First-principles data

formula, symmetry, system, functional, remark, ω_max(Γ) [cm⁻¹], experimental value
Ta₂ScCs₂O₈, "P4/mmm, No. 123", -, SevenNet-0 (machine-learned potential), without LO-TO splitting, 842, -
rock salt SnTe, -, (001) in-plane biaxial strain of -1%, GGA-PBEsol, without LO-TO splitting, 49, "unstrained SnTe (rock salt, Fm-3m): zone-centre TO phonon 3.2 meV (4 K)"